Simulation summary

According to harmonic transition-state theory on r2SCAN+rVV10//rev-vdW-DF2, NH₃* + I* → NH₂* + HI* on Rh(111) (remark: the same calculation in rev-vdW-DF2 missed its lab check on barriers; only an estimate, as no saddle converged; the slab's lower magnetic state isn't used) has a log10 of the forward rate constant in s⁻¹ (200 °C, per site at unit coverages) of -14.4, a log10 of the forward rate constant in s⁻¹ (300 °C, per site at unit coverages) of -9.5, a log10 of the forward rate constant in s⁻¹ (400 °C, per site at unit coverages) of -6.1 and a log10 of the backward rate constant in s⁻¹ (300 °C, per site at unit coverages) of 9.3.
According to harmonic transition-state theory on RPBE//rev-vdW-DF2, the reaction Ru(EtCp)(dmpd)* + H* → Ru(dmpd)* + EtCpH* on Ru(0001) precovered with 10.1 H per nm² (1.59 nm² cell, EtCpH: 1-ethylcyclopentadiene, dmpd: 2,4-dimethylpentadienyl) (remark: the search may have missed a lower arrangement of the layer; only an estimate, as no saddle converged; may be too fast, as any rise to the separated fragments isn't counted) has a log10 of the forward rate constant in s⁻¹ (200 °C, per site at unit coverages) of -7.7, a log10 of the forward rate constant in s⁻¹ (300 °C, per site at unit coverages) of -4.0 and a log10 of the forward rate constant in s⁻¹ (400 °C, per site at unit coverages) of -1.4.
According to harmonic transition-state theory on optB88-vdW//rev-vdW-DF2, CH₃OH* + F* → CH₃O* + HF* on W(110) (remark: the same calculation in rev-vdW-DF2 missed its lab check on barriers; a lower minimum lies just before the saddle) has a log10 of the forward rate constant in s⁻¹ (200 °C, per site at unit coverages) of 8.7, a log10 of the forward rate constant in s⁻¹ (300 °C, per site at unit coverages) of 9.4 and a log10 of the forward rate constant in s⁻¹ (400 °C, per site at unit coverages) of 10.0.
At the harmonic transition-state theory on r2SCAN+rVV10//rev-vdW-DF2 level, the surface reaction SiH₃SiH₂_ads → SiH₃_ads + SiH₂_ads at the Co/Si-terminated (100) surface of CoSi (remark: the same calculation in rev-vdW-DF2 missed its lab check on barriers; the saddle has no imaginary mode on a rigid slab; the slab's lower magnetic state isn't used) shows a log10 of the forward rate constant in s⁻¹ (200 °C) of 9.4, a log10 of the forward rate constant in s⁻¹ (300 °C) of 10.0, a log10 of the forward rate constant in s⁻¹ (400 °C) of 10.4 and a log10 of the backward rate constant in s⁻¹ (300 °C, per site at unit coverages) of 11.3.
At the harmonic transition-state theory on optB88-vdW//rev-vdW-DF2 level, the reaction CH* → C* + H* on Si-terminated hexagonal MoSi2(10-11) (remark: the same calculation in rev-vdW-DF2 missed its lab check on barriers) shows a log10 of the forward rate constant in s⁻¹ (200 °C) of -3.1, a log10 of the forward rate constant in s⁻¹ (300 °C) of -0.2, a log10 of the forward rate constant in s⁻¹ (400 °C) of 1.8 and a log10 of the backward rate constant in s⁻¹ (300 °C, per site at unit coverages) of 0.4.
According to harmonic transition-state theory on rev-vdW-DF2, the reaction cyclo[CH2CH2CH2CH2CHCH]* → cyclo[CH2CH2CH2CHCHCH]* + H* on Al-terminated γ-TiAl(110) (remark: this method missed its lab check on barriers) has a log10 of the forward rate constant in s⁻¹ (200 °C) of 1.7, a log10 of the forward rate constant in s⁻¹ (300 °C) of 3.5, a log10 of the forward rate constant in s⁻¹ (400 °C) of 4.9, a log10 of the backward rate constant in s⁻¹ (300 °C, per site at unit coverages) of 2.3 and a log10 of the reaction probability per collision from the gas (300 °C) of -7.8.
At the harmonic transition-state theory on optB88-vdW//rev-vdW-DF2 level, Al(CH₃)Cl* dissociation to Al(CH₃)* + Cl* at the (111) surface of molybdenum (remark: the same calculation in rev-vdW-DF2 missed its lab check on barriers) shows a log10 of the forward rate constant in s⁻¹ (200 °C) of 10.8, a log10 of the forward rate constant in s⁻¹ (300 °C) of 11.2, a log10 of the forward rate constant in s⁻¹ (400 °C) of 11.4 and a log10 of the backward rate constant in s⁻¹ (300 °C, per site at unit coverages) of 9.0.
At the harmonic transition-state theory on RPBE//rev-vdW-DF2 level, the reaction cyclo[C(CH)CHCHCHCH]* + O* → cyclo[C(C)CHCHCHCH]* + OH* on Ir(111) shows a log10 of the forward rate constant in s⁻¹ (200 °C, per site at unit coverages) of 0.0, a log10 of the forward rate constant in s⁻¹ (300 °C, per site at unit coverages) of 2.3, a log10 of the forward rate constant in s⁻¹ (400 °C, per site at unit coverages) of 4.0 and a log10 of the backward rate constant in s⁻¹ (300 °C, per site at unit coverages) of 4.4.
At the harmonic transition-state theory on rev-vdW-DF2 level, CH₃* + O* → CH₂* + OH* on Pt(111) (remark: this method missed its lab check on barriers) shows a log10 of the forward rate constant in s⁻¹ (200 °C, per site at unit coverages) of -2.0, a log10 of the forward rate constant in s⁻¹ (300 °C, per site at unit coverages) of 0.5, a log10 of the forward rate constant in s⁻¹ (400 °C, per site at unit coverages) of 2.2 and a log10 of the backward rate constant in s⁻¹ (300 °C, per site at unit coverages) of 2.4.
At the harmonic transition-state theory on r2SCAN+rVV10//rev-vdW-DF2 level, AlH₃I_ads → AlH₂I_ads + H_ads on aluminum-terminated theta-phase CuAl₂(001) (remark: the same calculation in rev-vdW-DF2 missed its lab check on barriers) shows a log10 of the forward rate constant in s⁻¹ (200 °C) of 6.6, a log10 of the forward rate constant in s⁻¹ (300 °C) of 7.8, a log10 of the forward rate constant in s⁻¹ (400 °C) of 8.7 and a log10 of the backward rate constant in s⁻¹ (300 °C, per site at unit coverages) of 11.3.
At the harmonic transition-state theory on r2SCAN+rVV10//rev-vdW-DF2 level, the reaction SiH2N(C(CH3)(NCH3))(CH3)* → SiHN(C(CH3)(NCH3))(CH3)* + H* on Ni/Si-terminated NiSi(111) (remark: the same calculation in rev-vdW-DF2 missed its lab check on barriers; the barrier may be too low, as DFT didn't follow the whole path) shows a log10 of the forward rate constant in s⁻¹ (200 °C) of 6.7, a log10 of the forward rate constant in s⁻¹ (300 °C) of 8.1 and a log10 of the forward rate constant in s⁻¹ (400 °C) of 9.0.
According to harmonic transition-state theory on optB88-vdW//rev-vdW-DF2, the reaction CpH* → (Cp)* + H* on Si-terminated IrSi(011) (axes b < a < c) (remark: the same calculation in rev-vdW-DF2 missed its lab check on barriers) has a log10 of the forward rate constant in s⁻¹ (200 °C) of 3.8, a log10 of the forward rate constant in s⁻¹ (300 °C) of 5.5, a log10 of the forward rate constant in s⁻¹ (400 °C) of 6.7, a log10 of the backward rate constant in s⁻¹ (300 °C, per site at unit coverages) of 7.5 and a log10 of the reaction probability per collision from the gas (300 °C) of 0.0.
According to harmonic transition-state theory on RPBE//rev-vdW-DF2, the reaction TaCp(CO)4* + H* → Ta(CO)4* + CpH* on Al-terminated Al3Ta(110) (remark: the surface itself rearranges; only an estimate, as no saddle converged) has a log10 of the forward rate constant in s⁻¹ (200 °C, per site at unit coverages) of -5.8, a log10 of the forward rate constant in s⁻¹ (300 °C, per site at unit coverages) of -2.3, a log10 of the forward rate constant in s⁻¹ (400 °C, per site at unit coverages) of 0.1 and a log10 of the backward rate constant in s⁻¹ (300 °C, per site at unit coverages) of -13.1.
At the harmonic transition-state theory on RPBE//rev-vdW-DF2 level, the surface step SiH₃OC(CH₃)(CHC(CH₃)(O))* → SiH₂OC(CH₃)(CHC(CH₃)(O))* + H* on the Si-terminated NiSi₂(111) surface (remark: a lower, chelated state may have been missed) shows a log10 of the forward rate constant in s⁻¹ (200 °C) of 3.6, a log10 of the forward rate constant in s⁻¹ (300 °C) of 5.1 and a log10 of the forward rate constant in s⁻¹ (400 °C) of 6.1.